Calculated properties

When the reaction SiH3(g) + Cl* → SiH3Cl(g) (abstraction by a radical) at a surface Si atom on Cl-covered Si(110) (1.25 nm² cell) is calculated with r2SCAN+rVV10 (remark: includes the strain of a crowded layer), the Si-Cl distance at the transition state (a bond that the reaction forms) is 2.81 Å, the Si-Cl distance at the transition state (a bond that the reaction breaks) is 2.14 Å and the lower bound on the transition state's imaginary frequency is 139 cm-1.